Relaxed structures from a DFT study of Mg on C's site next to Sn on C's site in C (Fd-3m)

They can include metastable forms and reference structures, such as a clean host or a free molecule. Learned potentials proposed many of the starting structures, and made any amorphous part.

A periodic cell (C254MgSn, charge -1, net moment 1 μB), relaxed in r2SCAN:
256
Lattice="-7.1201 7.1201 7.1201 7.1201 -7.1201 7.1201 7.1201 7.1201 -7.1201" pbc="T T T"
C 6.227 6.224 -6.223
C 7.119 5.339 -5.337
C 5.339 7.12 -5.336
C 6.229 4.448 -4.449
C 4.452 6.231 -4.449
C 7.114 3.56 -3.559
C 5.341 5.339 -3.563
C 3.567 7.128 -3.56
C 2.681 2.677 -2.67
C 4.452 4.445 -2.678
C 7.993 4.455 -2.664
C 2.684 6.242 -2.676
C 6.227 6.231 -2.675
C 4.453 8.012 -2.674
C 2.671 9.789 -2.671
C 9.724 2.697 -2.61
C 3.563 1.781 -1.78
C 7.109 1.779 -1.776
C 1.805 3.58 -1.776
C 5.339 3.552 -1.788
C 3.567 5.334 -1.795
C 7.112 5.339 -1.785
C 5.34 7.116 -1.79
C 3.559 8.899 -1.785
C 1.78 10.677 -1.78
C 10.607 1.767 -1.725
C 8.853 3.562 -1.741
C 2.676 0.892 -0.884
C 6.224 0.892 -0.891
C 4.45 2.668 -0.891
C 7.981 2.67 -0.867
C 6.223 4.435 -0.902
C 2.681 4.453 -0.891
C 0.891 6.239 -0.888
C 4.449 6.207 -0.918
C 2.664 8.004 -0.907
C 9.742 0.893 -0.845
C 0.936 2.699 -0.844
C -0.001 0 0.007
C 3.562 0 0.001
C 7.114 0.007 0.001
C 10.659 -0.004 0.025
C 1.803 1.786 0.024
C 5.336 1.779 0.001
C 8.87 1.78 0.029
C 0.003 3.58 0.025
C 3.564 3.557 0.001
C 7.105 3.552 0.006
C 1.778 5.336 -0.002
C 5.34 5.311 -0.029
C 3.557 7.081 -0.046
C 1.754 8.9 -0.025
C -0.001 10.677 0.001
C 6.226 6.185 0.842
C 4.422 7.95 0.824
C 2.673 -0.894 0.894
C 6.235 -0.874 0.885
C 9.786 -0.889 0.902
C 0.895 0.892 0.897
C 4.45 0.891 0.892
C 7.997 0.896 0.905
C 11.562 0.89 0.902
C -0.89 2.677 0.902
C 2.681 2.668 0.902
C 6.221 2.667 0.895
C 9.784 2.67 0.899
C 4.449 4.441 0.885
C 8.008 4.438 0.887
C 0.888 4.453 0.902
C -0.897 6.242 0.905
C 2.66 6.214 0.881
C 0.873 8.004 0.885
C -0.891 9.789 0.892
C 2.647 9.76 0.867
C 0.893 11.566 0.894
C 3.417 8.73 1.638
C 5.352 7.065 1.707
C 3.568 -1.782 1.789
C 10.682 -1.781 1.785
C 7.159 -1.734 1.778
C 1.78 0 1.783
C 5.34 0.005 1.78
C 8.905 0.015 1.788
C -0.001 1.781 1.784
C 3.565 1.78 1.786
C 7.111 1.78 1.788
C 10.679 1.784 1.787
C -1.784 3.561 1.787
C 1.78 3.557 1.785
C 5.336 3.553 1.779
C 8.9 3.555 1.783
C -0.015 5.334 1.788
C 3.554 5.329 1.775
C 7.123 5.315 1.76
C -1.781 7.128 1.788
C 1.733 7.081 1.778
C -0.006 8.899 1.78
C -1.781 10.675 1.786
C 1.782 10.671 1.789
C 6.289 -2.604 2.643
C 2.604 7.95 2.643
C 9.799 -2.665 2.67
C 2.647 -2.647 2.7
C 0.877 -0.878 2.674
C 4.451 -0.883 2.672
C 8.033 -0.862 2.67
C -0.893 0.892 2.671
C 2.671 0.891 2.671
C 6.227 0.894 2.674
C 9.794 0.898 2.673
C -2.67 2.669 2.673
C 0.888 2.668 2.671
C 4.451 2.667 2.671
C 8.008 2.669 2.673
C -0.899 4.445 2.673
C 2.664 4.441 2.67
C 6.23 4.438 2.663
C -2.67 6.231 2.673
C 0.861 6.207 2.67
C 4.442 6.219 2.662
C -0.895 8.012 2.674
C -2.668 9.789 2.671
C 0.882 9.788 2.672
C 7.175 -3.487 3.573
C 1.754 -1.755 3.56
C 5.341 -1.76 3.562
C 8.928 -1.751 3.56
C -0.007 0.006 3.557
C 3.559 0.005 3.561
C 7.123 0.01 3.561
C -1.781 1.78 3.559
C 1.78 1.779 3.557
C 5.339 1.781 3.56
C 8.9 1.783 3.561
C -3.555 3.554 3.56
C -0.009 3.552 3.56
C 3.558 3.553 3.556
C 7.119 3.556 3.559
C -1.784 5.339 3.561
C 1.75 5.311 3.56
C 5.33 5.321 3.55
C -3.557 7.12 3.559
C -0.011 7.116 3.561
C 3.487 7.065 3.573
C -1.782 8.9 3.56
C 1.759 8.898 3.562
C -3.554 10.681 3.556
C 3.417 -3.418 3.73
C 8.054 -2.622 4.447
C 0.888 0.892 4.445
C 4.453 0.894 4.448
C 8.008 0.895 4.448
C -0.893 2.667 4.446
C 2.674 2.667 4.442
C 6.227 2.669 4.448
C -2.67 4.448 4.449
C 0.877 4.435 4.444
C 8.015 4.443 4.448
C -4.444 6.224 4.448
C -0.896 6.231 4.448
C 2.622 6.185 4.447
C 6.221 6.181 4.441
C -2.67 8.012 4.448
C -0.895 9.787 4.448
C 4.422 -2.604 4.51
C 2.664 -0.874 4.456
C 6.233 -0.877 4.454
C 4.442 4.438 4.45
C 0.876 8.006 4.454
C 6.363 -4.212 4.583
C 4.211 7.877 4.583
C 7.127 -1.759 5.348
C 1.78 0.007 5.335
C 5.34 0.01 5.344
C 8.9 0.005 5.333
C 0.003 1.779 5.33
C 3.567 1.78 5.332
C 7.113 1.783 5.334
C -1.78 3.56 5.335
C 1.785 3.552 5.326
C 5.339 3.556 5.34
C -3.558 5.339 5.34
C -0.006 5.339 5.333
C 3.539 5.315 5.344
C 7.12 5.333 5.34
C -5.334 7.12 5.34
C -1.784 7.126 5.334
C 1.758 7.112 5.348
C 7.193 -5.231 5.414
C 5.352 -3.487 5.395
C 3.557 -1.734 5.38
C 5.231 7.046 5.414
C 4.442 -4.442 6.241
C 2.66 -2.661 6.246
C 0.891 -0.892 6.221
C -0.887 0.886 6.217
C 2.684 0.896 6.218
C 6.227 0.895 6.229
C -2.669 2.668 6.223
C 0.913 2.67 6.202
C 4.452 2.669 6.229
C 7.997 2.666 6.218
C -4.447 4.446 6.234
C 2.666 4.438 6.229
C 6.227 4.443 6.236
C -0.885 4.455 6.214
C -2.667 6.242 6.218
C 0.88 6.228 6.232
C 6.221 -6.221 6.28
C 6.226 -2.622 6.275
C 4.449 -0.862 6.254
C 4.42 6.184 6.276
C 5.33 -5.33 7.139
C 3.554 -3.555 7.131
C 1.778 -1.778 7.124
C 5.34 -1.751 7.149
C 0.007 -0.008 7.099
C 3.567 0.015 7.126
C 7.112 0.005 7.121
C -1.779 1.778 7.1
C 1.808 1.78 7.091
C 5.341 1.783 7.121
C -3.552 3.551 7.122
C 0.039 3.562 7.074
C 3.562 3.555 7.121
C -5.338 5.337 7.123
C 1.783 5.342 7.119
C 5.333 5.316 7.144
C -1.781 5.365 7.095
C -0.831 2.697 7.944
C 4.449 -2.665 8.019
C 2.681 -0.889 8.007
C 0.934 0.893 7.963
C 4.452 0.898 8.015
C 2.679 2.67 8.005
C 4.451 4.438 8.022
C -2.641 4.473 7.987
C 0.905 4.459 8.001
C 0.055 1.767 8.828
C -1.611 3.702 8.758
C 3.564 -1.781 8.903
C 1.805 -0.004 8.88
C 3.566 1.784 8.899
C 1.79 3.565 8.895
C -0.758 0.757 9.552
C 2.681 -2.682 9.792
C 0.935 -0.936 9.761
C 2.681 0.89 9.783
C 0.9 2.678 9.782
Sn -2.444 2.444 10.016
C 0.073 -0.074 10.572
C 1.803 -1.804 10.674
C 1.798 1.79 10.67
Mg -1.146 1.145 11.315
C 0.939 0.899 11.562
C 0.887 -0.888 13.348

A periodic cell (C254MgSn, charge -1, net moment 1 μB), relaxed in HSE06:
256
Lattice="-7.0907 7.0907 7.0907 7.0907 -7.0907 7.0907 7.0907 7.0907 -7.0907" pbc="T T T"
C 7.091 5.323 -5.324
C 6.204 4.435 -4.436
C 9.741 4.438 -4.402
C 4.436 6.209 -4.437
C 5.321 5.321 -3.552
C 7.085 3.548 -3.547
C 3.555 3.551 -3.549
C 8.847 5.333 -3.543
C 3.555 7.101 -3.55
C 3.546 10.633 -3.544
C 2.677 2.674 -2.656
C 4.438 4.432 -2.669
C 7.963 4.435 -2.653
C 2.676 6.221 -2.666
C 6.204 6.206 -2.665
C 4.434 7.981 -2.664
C 2.658 9.752 -2.659
C 9.685 2.677 -2.599
C 3.552 1.776 -1.771
C 7.079 1.772 -1.77
C 5.319 3.541 -1.78
C 1.82 3.59 -1.764
C 3.561 5.322 -1.787
C 7.085 5.318 -1.777
C 5.319 7.089 -1.782
C 3.544 8.864 -1.777
C 1.77 10.636 -1.771
C 10.563 1.744 -1.73
C 8.819 3.546 -1.735
C 2.671 0.892 -0.876
C 6.198 0.886 -0.887
C 4.435 2.658 -0.888
C 7.95 2.658 -0.865
C 6.2 4.42 -0.896
C 9.742 4.438 -0.871
C 2.685 4.451 -0.888
C 0.888 6.218 -0.886
C 4.436 6.188 -0.913
C 7.977 6.202 -0.893
C 2.654 7.974 -0.9
C 6.205 7.972 -0.896
C 4.431 9.747 -0.889
C 2.661 11.519 -0.878
C 9.705 0.879 -0.85
C 0.975 2.736 -0.833
C 0.026 0.033 0.018
C 3.55 -0.002 0.006
C 7.084 0.004 0.001
C 1.81 1.789 0.029
C 5.316 1.769 -0.001
C 8.838 1.77 0.022
C 3.555 3.547 0
C 7.077 3.538 0.006
C 0.014 3.583 0.032
C 1.773 5.321 -0.003
C 5.319 5.296 -0.024
C 8.861 5.318 0.005
C 3.541 7.054 -0.045
C 7.095 7.083 -0.015
C 1.753 8.863 -0.018
C 5.317 8.86 -0.014
C 3.554 10.624 0.011
C 6.202 6.167 0.849
C 4.404 7.916 0.825
C 2.666 -0.892 0.895
C 6.209 -0.874 0.884
C 9.746 -0.886 0.892
C 13.294 -0.875 0.875
C 0.916 0.89 0.913
C 4.434 0.885 0.889
C 7.967 0.89 0.898
C 11.532 0.887 0.878
C -0.884 2.69 0.917
C 2.679 2.662 0.902
C 6.196 2.651 0.887
C 9.748 2.657 0.89
C 0.888 4.446 0.903
C 4.432 4.422 0.878
C 7.975 4.422 0.884
C -0.895 6.218 0.901
C 2.645 6.191 0.873
C 0.863 7.972 0.876
C 2.646 9.722 0.877
C 0.89 11.521 0.889
C 5.321 7.039 1.709
C 3.421 8.694 1.657
C 3.557 -1.784 1.787
C 10.639 -1.771 1.772
C 7.128 -1.728 1.771
C 1.788 0.001 1.788
C 5.319 0.003 1.775
C 8.87 0.014 1.777
C 12.412 0.004 1.767
C 0.006 1.779 1.783
C 3.554 1.77 1.781
C 7.084 1.771 1.778
C 10.642 1.775 1.769
C 1.773 3.544 1.779
C 5.314 3.529 1.764
C 8.864 3.541 1.774
C -1.775 3.56 1.79
C -0.019 5.317 1.783
C 3.533 5.303 1.759
C 7.089 5.296 1.757
C -1.777 7.1 1.781
C 1.711 7.052 1.757
C -0.009 8.864 1.771
C -1.774 10.635 1.773
C 1.779 10.626 1.784
C 6.281 7.896 2.485
C 6.267 -2.594 2.638
C 6.197 4.405 2.639
C 4.408 6.18 2.639
C 8.007 6.169 2.639
C 2.569 7.908 2.615
C 9.759 -2.651 2.658
C 0.881 -0.878 2.662
C 4.435 -0.882 2.664
C 8.001 -0.857 2.658
C -0.886 0.89 2.659
C 2.667 0.884 2.668
C 6.203 0.889 2.662
C 9.759 0.896 2.656
C -2.658 2.661 2.66
C 0.885 2.658 2.665
C 4.432 2.651 2.659
C 7.976 2.657 2.66
C -0.899 4.434 2.669
C 2.648 4.419 2.659
C 9.755 4.424 2.661
C -2.661 6.207 2.663
C 0.849 6.182 2.657
C -0.894 7.981 2.662
C 0.877 9.748 2.66
C -2.657 9.752 2.659
Sn 4.724 9.437 2.962
C 5.321 -1.754 3.55
C 8.892 -1.74 3.545
C -0.004 0.003 3.542
C 7.095 0.011 3.546
C -1.774 1.773 3.544
C 1.772 1.768 3.546
C 5.318 1.771 3.547
C 8.866 1.776 3.544
C -0.014 3.537 3.548
C 3.536 3.528 3.54
C 7.087 3.54 3.542
C 1.729 5.283 3.543
C 5.295 5.268 3.508
C 8.874 5.304 3.545
C 3.42 7.019 3.517
C 7.136 7.031 3.469
C -3.544 7.092 3.548
C -0.015 7.088 3.547
C -1.775 8.865 3.546
C 1.747 8.858 3.543
C 7.151 -3.463 3.558
C 3.548 0.003 3.552
C -1.779 5.321 3.552
C 3.432 -3.433 3.715
C 8.027 -2.605 4.434
C 2.654 -0.874 4.44
C 6.208 -0.872 4.436
C 0.883 0.885 4.429
C 4.434 0.888 4.433
C 7.977 0.893 4.429
C 2.656 2.648 4.426
C -0.893 2.654 4.43
C 6.201 2.656 4.43
C -2.662 4.431 4.434
C 0.864 4.411 4.428
C 4.409 4.402 4.426
C 7.973 4.43 4.432
C 2.588 6.146 4.424
C 6.142 6.12 4.405
C -4.427 6.201 4.434
C -0.896 6.206 4.434
C -2.659 7.98 4.432
C 0.869 7.972 4.434
Mg 5.982 8.16 4.392
C -0.891 9.749 4.429
C 6.314 -4.201 4.532
C 4.409 -2.594 4.496
C 4.163 7.834 4.474
C 5.055 6.854 5.223
C 7.101 -1.747 5.327
C 1.771 0.004 5.316
C 5.317 0.01 5.323
C 8.865 0.008 5.311
C -0.003 1.767 5.311
C 3.548 1.77 5.314
C 7.086 1.776 5.314
C -1.776 3.544 5.316
C 1.761 3.523 5.306
C 5.311 3.537 5.316
C -3.545 5.316 5.322
C -0.011 5.314 5.314
C 3.485 5.257 5.323
C 7.073 5.314 5.319
C -5.307 7.094 5.324
C -1.777 7.094 5.317
C 1.743 7.076 5.323
C 7.216 -5.175 5.436
C 5.334 -3.464 5.375
C 3.541 -1.728 5.358
C 4.439 -4.433 6.211
C 4.429 -0.859 6.229
C 2.667 0.889 6.198
C 6.2 0.892 6.203
C 0.897 2.65 6.18
C 4.429 2.655 6.204
C 7.967 2.658 6.197
C -0.885 4.433 6.194
C 2.629 4.397 6.202
C 6.196 4.426 6.208
C 4.359 6.123 6.223
C -2.657 6.21 6.201
C 0.871 6.199 6.207
C 6.354 -6.045 6.341
C 6.208 -2.606 6.251
C 5.345 -5.285 7.115
C 3.544 -3.544 7.095
C 5.317 -1.743 7.118
C 3.548 0.014 7.1
C 7.079 0.007 7.088
C 1.791 1.769 7.07
C 5.316 1.776 7.092
C 0.033 3.545 7.05
C 3.54 3.537 7.091
C 7.088 3.544 7.092
C -5.318 5.319 7.093
C -1.773 5.331 7.079
C 1.769 5.314 7.089
C 5.306 5.305 7.095
C 3.53 7.081 7.099
C 0.92 0.885 7.943
C -0.828 2.681 7.921
C 4.431 -2.653 7.986
C 2.665 -0.885 7.978
C 4.431 0.895 7.983
C 2.663 2.657 7.975
C 6.201 2.66 7.977
C -2.632 4.437 7.974
C 0.897 4.439 7.971
C 4.43 4.425 7.981
C 0.047 1.763 8.804
C -1.608 3.656 8.758
C 3.545 -1.772 8.867
C 1.788 -0.003 8.852
C 3.549 1.776 8.864
C 1.781 3.551 8.861
C 2.668 0.888 9.747
C 0.898 2.668 9.749
C 1.793 1.787 10.632
C 0.945 0.91 11.53
C 0.878 -0.874 13.294

A periodic cell (C254MgSn, charge +1, net moment 1 μB), relaxed in DD-r2SCAN (17.3% exact exchange):
256
Lattice="-7.0916 7.0916 7.0916 7.0916 -7.0916 7.0916 7.0916 7.0916 -7.0916" pbc="T T T"
C 6.203 6.198 -6.196
C 7.094 5.315 -5.314
C 5.318 7.091 -5.313
C 6.204 4.43 -4.431
C 4.433 6.205 -4.431
C 7.087 3.546 -3.544
C 5.319 5.317 -3.549
C 3.551 7.098 -3.547
C 2.671 2.667 -2.658
C 4.434 4.427 -2.667
C 7.963 4.438 -2.654
C 2.671 6.216 -2.664
C 6.203 6.205 -2.665
C 4.434 7.979 -2.664
C 2.66 9.75 -2.66
C 9.686 2.685 -2.599
C 3.55 1.773 -1.772
C 7.081 1.773 -1.77
C 5.318 3.538 -1.781
C 1.795 3.566 -1.769
C 3.552 5.312 -1.788
C 7.084 5.318 -1.778
C 5.318 7.086 -1.785
C 3.545 8.862 -1.78
C 1.775 10.633 -1.771
C 10.558 1.774 -1.719
C 8.82 3.554 -1.736
C 2.667 0.889 -0.879
C 6.199 0.888 -0.887
C 4.433 2.657 -0.887
C 7.952 2.659 -0.866
C 2.67 4.437 -0.887
C 6.2 4.418 -0.899
C 0.888 6.216 -0.884
C 4.431 6.181 -0.916
C 2.654 7.971 -0.903
C 6.208 7.972 -0.902
C 4.433 9.748 -0.896
C 9.705 0.884 -0.844
C 0.93 2.695 -0.839
C 3.539 7.049 -0.051
C 0.003 -0.004 0.015
C 3.549 -0.001 0.004
C 7.087 0.007 0
C 10.616 -0.003 0.024
C 1.792 1.778 0.021
C 5.315 1.772 0.001
C 8.838 1.774 0.025
C 3.549 3.543 0
C 7.078 3.538 0.004
C 0.002 3.568 0.026
C 1.77 5.315 -0.002
C 5.318 5.291 -0.029
C 7.098 7.082 -0.023
C 1.756 8.86 -0.018
C 5.316 8.857 -0.027
C 0.002 10.633 0.004
C 3.554 10.625 0.003
C 6.205 6.16 0.838
C 4.405 7.911 0.812
C 2.663 -0.89 0.892
C 6.208 -0.871 0.882
C 9.744 -0.887 0.899
C 0.892 0.889 0.896
C 4.432 0.888 0.889
C 7.966 0.891 0.9
C 11.515 0.886 0.901
C -0.887 2.668 0.901
C 2.669 2.659 0.897
C 6.197 2.656 0.89
C 9.745 2.659 0.896
C 0.885 4.438 0.899
C 4.432 4.423 0.88
C 7.977 4.42 0.882
C -0.892 6.218 0.901
C 2.649 6.189 0.876
C 0.871 7.973 0.882
C 2.649 9.725 0.873
C -0.887 9.75 0.889
C 0.893 11.518 0.893
C 3.437 8.698 1.642
C 5.324 7.032 1.69
C 3.554 -1.775 1.786
C 10.639 -1.774 1.777
C 7.124 -1.729 1.765
C 1.775 -0.001 1.778
C 5.319 0.007 1.774
C 8.867 0.012 1.78
C 0 1.774 1.779
C 3.549 1.773 1.778
C 7.084 1.774 1.78
C 10.634 1.776 1.781
C -1.777 3.548 1.781
C 1.772 3.544 1.777
C 5.314 3.538 1.771
C 8.864 3.542 1.776
C -0.014 5.315 1.781
C 3.538 5.307 1.766
C 7.094 5.293 1.752
C -1.774 7.1 1.781
C 1.728 7.055 1.765
C -0.005 8.864 1.774
C -1.772 10.634 1.778
C 1.782 10.626 1.785
C 6.283 7.888 2.429
C 6.256 -2.596 2.648
C 4.425 6.19 2.649
C 8.022 6.159 2.624
C 2.594 7.918 2.634
C 9.757 -2.654 2.66
C 2.649 -2.645 2.686
C 0.879 -0.879 2.663
C 4.433 -0.876 2.663
C 7.995 -0.862 2.662
C -0.888 0.888 2.661
C 2.66 0.888 2.661
C 6.203 0.891 2.663
C 9.753 0.893 2.663
C -2.66 2.658 2.663
C 0.885 2.658 2.662
C 4.432 2.657 2.661
C 7.977 2.658 2.661
C -0.894 4.429 2.663
C 2.653 4.424 2.66
C 6.205 4.418 2.651
C -2.659 6.207 2.662
C 0.86 6.185 2.66
C -0.891 7.981 2.663
C 0.88 9.749 2.662
C -2.658 9.75 2.661
Sn 4.708 9.463 2.948
C 8.888 -1.747 3.546
C -0.004 0.003 3.544
C 3.545 0.007 3.549
C 7.093 0.011 3.548
C -1.774 1.773 3.545
C 1.772 1.772 3.544
C 5.318 1.775 3.547
C 8.864 1.775 3.547
C -3.543 3.541 3.547
C -0.008 3.54 3.546
C 3.542 3.539 3.543
C 7.091 3.541 3.546
C -1.776 5.319 3.548
C 1.746 5.295 3.545
C 5.307 5.295 3.535
C 3.467 7.038 3.545
C 7.168 7.01 3.452
C -3.542 7.091 3.546
C -0.01 7.089 3.547
C -1.774 8.865 3.546
C 1.753 8.864 3.547
C -3.54 10.639 3.542
C 7.143 -3.468 3.555
C 1.756 -1.754 3.551
C 5.316 -1.745 3.554
C 3.437 -3.414 3.713
C 8.018 -2.613 4.435
C 2.654 -0.869 4.44
C 6.208 -0.87 4.439
C 0.885 0.888 4.428
C 4.434 0.892 4.432
C 7.976 0.892 4.431
C -0.889 2.657 4.428
C 2.661 2.656 4.427
C 6.203 2.658 4.432
C -2.659 4.431 4.432
C 0.874 4.42 4.429
C 4.424 4.419 4.433
C 7.984 4.423 4.431
C 6.197 6.141 4.424
C -4.425 6.199 4.431
C -0.892 6.206 4.431
C 2.613 6.163 4.435
C -2.659 7.979 4.432
C 0.873 7.975 4.436
C -0.891 9.748 4.43
C 6.283 -4.202 4.523
C 4.405 -2.584 4.5
C 4.195 7.891 4.52
C 7.098 -1.749 5.329
C 1.772 0.008 5.315
C 5.318 0.013 5.325
C 8.864 0.004 5.312
C 0.002 1.772 5.308
C 3.551 1.774 5.313
C 7.088 1.776 5.316
C -1.773 3.545 5.313
C 1.775 3.539 5.307
C 5.318 3.541 5.32
C -3.543 5.315 5.32
C -0.005 5.319 5.312
C 3.525 5.295 5.323
C 7.095 5.304 5.324
C -5.305 7.088 5.323
C -1.776 7.095 5.316
C 1.751 7.084 5.327
C 7.168 -5.224 5.401
C 5.324 -3.462 5.379
C 3.539 -1.722 5.362
C 5.228 7.016 5.395
C 4.425 -4.422 6.221
C 2.649 -2.648 6.222
C 0.888 -0.889 6.195
C 4.431 -0.856 6.23
C 2.671 0.892 6.195
C 6.203 0.893 6.206
C 0.903 2.657 6.181
C 4.433 2.658 6.206
C 7.971 2.656 6.199
C -4.428 4.428 6.21
C -0.883 4.437 6.19
C 2.653 4.42 6.206
C 6.203 4.423 6.213
C -6.206 6.205 6.206
C -2.659 6.212 6.199
C 0.875 6.203 6.208
C 4.395 6.161 6.25
C 6.197 -6.196 6.27
C 6.205 -2.61 6.251
C 0.032 3.555 7.048
C 5.307 -5.307 7.116
C 3.539 -3.538 7.104
C 1.77 -1.77 7.096
C 5.318 -1.744 7.12
C 3.552 0.016 7.099
C 7.084 0.005 7.093
C 1.796 1.773 7.066
C 5.319 1.776 7.094
C 3.547 3.542 7.093
C -5.315 5.314 7.097
C -1.768 5.338 7.073
C 1.774 5.321 7.09
C 5.314 5.3 7.112
C 0.926 0.885 7.932
C -0.836 2.672 7.916
C 4.432 -2.653 7.988
C 2.67 -0.885 7.974
C 4.434 0.895 7.984
C 2.665 2.659 7.974
C -2.642 4.443 7.968
C 0.897 4.441 7.97
C 4.431 4.423 7.988
C -1.605 3.68 8.731
C 1.795 -0.003 8.845
C 0.051 1.765 8.787
C 3.549 -1.772 8.868
C 3.552 1.777 8.864
C 1.781 3.551 8.86
C 2.671 0.886 9.744
C 0.896 2.666 9.745
C 2.669 -2.669 9.752
C 1.792 -1.793 10.633
C 1.794 1.784 10.627
Mg -1.075 1.084 11.327
C 0.949 0.894 11.517
